Calculated properties

## MgCo (Fd-3m)
PBEsol results
fully quasi-harmonic average linear thermal expansivity at 300 K using the PBEsol functional: 16.6 ppm/K
absolute ratio of negative- to positive-Grüneisen mode contributions to thermal expansion at 300 K (PBEsol): 0.00 %